Task: estimate the rev-vdW-DF2 result for Mo(CO)2(NO) on Mo(111).
Answer: shortest adsorbate-surface Mo-Mo bond length 2.62 Å, shortest C–Mo bond length between adsorbate and surface 2.22 Å, shortest O–Mo bond length between adsorbate and surface 2.12 Å, shortest N–Mo bond length between adsorbate and surface 2.04 Å, largest Mo-C bond length inside the adsorbate 2.00 Å and largest C-O bond length inside the adsorbate 1.28 Å